DFT results

compound	system	method	remark	activation energy E_a with respect to the adsorbed reactant state [eV]	energy of the transition state with respect to the infinitely separated reactants [eV]	backward barrier from the surface-bound products [eV]
SiO2 (amorphous) with 2.1 × 10¹⁴ OSiMe3/cm² and 2.1 × 10¹⁴ OH/cm²	etch step (*O)3Si(OSi(CH3)3) + HF(g) + H2O(g) → (*O)2SiF(OSi(CH3)3) + *OH + H2O(g) (HF breaking the Si-O back bond, with H2O as the proton's relay), at the Si that starts bonded to O at 1.59, O at 1.61, O at 1.65 and O at 1.65 Å, whose 1.61 Å bond breaks, 1.45 nm² cell	rev-vdW-DF2//r2SCAN+rVV10	r2SCAN+rVV10 missed its lab check on barriers; one patch of a glass that a learned potential made; one site of one small amorphous model; the saddle covers only part of the step	0.91	-0.16	0.43